According to PBEsol on HSE06 geometries, a defect pair of a vanadium substitutional on Si and a vacant C site in 4H-SiC (4H polytype, charge 0, spin 1/2, on the hexagonal site of C and the hexagonal site of Si, about Cs symmetry, nucleus: Si with 4 C at 1.87 to 1.90 Å, 3.13 Å from the atom with the most spin, mean of 4 alike) has a Voronoi spin population of the atom of 0.006 electrons.